When PtAg8 in I4/mmm, #139 is calculated with r2SCAN, the density ρ is 11.51 g cm⁻³, the energy above the convex hull of competing phases is 9 meV atom⁻¹, the E_coh is 3.20 eV atom⁻¹ and the D(E_F) is 0.25 per eV per atom.
When MnIrCl6 in C2 is calculated with r2SCAN, the density ρ is 3.99 g cm⁻³, the energy above the convex hull of competing phases is 4 meV atom⁻¹ and the E_coh is 3.30 eV atom⁻¹.
When Sc4ZrN5 in I4/mmm is calculated with r2SCAN, the density ρ is 4.93 g cm⁻³, the energy above the convex hull of competing phases is 8 meV atom⁻¹, the E_coh is 6.74 eV atom⁻¹ and the D(E_F) is 0.13 per eV per atom.
When ordered Mg0.2Zn0.8Se in P3m1, #156 is calculated with r2SCAN+rVV10, the density ρ is 4.88 g cm⁻³, the energy above the convex hull of competing phases is 18 meV atom⁻¹ and the E_coh is 3.14 eV atom⁻¹.
In the lab, InSe (P63/mmc) shows a density of 5.55 g/cm³ (hexagonal). When beta-InSe is calculated with rev-vdW-DF2, the density ρ is 5.36 g cm⁻³ and the energy above the convex hull of competing phases is -18 meV atom⁻¹.
We ran r2SCAN+rVV10 on Nb3C2 in Fddd, #70 and found that its density ρ is 7.71 g cm⁻³, its energy above the convex hull of competing phases is 20 meV atom⁻¹, its E_coh is 7.80 eV atom⁻¹ and its D(E_F) is 0.54 per eV per atom.
When Zr3N2 in R-3c, #167 is calculated with r2SCAN, the density ρ is 6.93 g cm⁻³, the energy above the convex hull of competing phases is 31 meV atom⁻¹, the E_coh is 6.90 eV atom⁻¹ and the D(E_F) is 0.38 per eV per atom.
We ran r2SCAN on ordered TbGe0.5Si0.5 in Amm2, #38 and found that its density ρ is 7.78 g cm⁻³, its energy above the convex hull of competing phases is 8 meV atom⁻¹ and its D(E_F) is 0.46 per eV per atom.
We ran r2SCAN+U on Li4Ni3Ti3Nb2O16 in P1, #1 and found that its density ρ is 4.35 g cm⁻³ and its energy above the convex hull of competing phases is 33 meV atom⁻¹.
Experiment gives BaTi2O5 (C2) a density of 5.2 g/cm³ (monoclinic, single crystal). We ran r2SCAN+rVV10 on BaTi2O5 in C2, #5 and found that its density ρ is 5.15 g cm⁻³, its energy above the convex hull of competing phases is 6 meV atom⁻¹ and its E_coh is 6.74 eV atom⁻¹.
We ran r2SCAN on W2NiB2 in Immm, #71 and found that its density ρ is 14.54 g cm⁻³, its energy above the convex hull of competing phases is -36 meV atom⁻¹, its E_coh is 7.05 eV atom⁻¹ and its D(E_F) is 0.29 per eV per atom.
When Li2BaSiTe4 in I-42m, #121 is calculated with r2SCAN, the density ρ is 4.49 g cm⁻³, the energy above the convex hull of competing phases is -25 meV atom⁻¹ and the E_coh is 3.43 eV atom⁻¹.
We ran r2SCAN+rVV10 on Sc3Mg2Zr in P4/mmm, #123 and found that its density ρ is 3.24 g cm⁻³, its energy above the convex hull of competing phases is 7 meV atom⁻¹, its E_coh is 3.73 eV atom⁻¹ and its D(E_F) is 0.81 per eV per atom.
We ran r2SCAN on Ti4CN3 in R-3m, #166 and found that its density ρ is 5.29 g cm⁻³, its energy above the convex hull of competing phases is 11 meV atom⁻¹, its E_coh is 6.81 eV atom⁻¹ and its D(E_F) is 0.35 per eV per atom.
We ran r2SCAN on Y3Si5 in P-62c and found that its density ρ is 4.21 g cm⁻³, its energy above the convex hull of competing phases is -4 meV atom⁻¹, its E_coh is 5.19 eV atom⁻¹ and its D(E_F) is 0.29 per eV per atom.
We ran r2SCAN+rVV10 on Ruddlesden–Popper Sr3Ti2O7 and found that its density ρ is 5.09 g cm⁻³, its energy above the convex hull of competing phases is -2 meV atom⁻¹ and its E_coh is 6.43 eV atom⁻¹.